DFT results

BaPb₃Cu₄Te₈ [I4mm]
functional: OFR2
remark: doubtful: it includes the strain energy of another functional's geometry
energy of mixing ΔE_mix (reference states: BaCuTe₂ and PbCuTe₂, both in space group P4/nmm): -4.718 meV/atom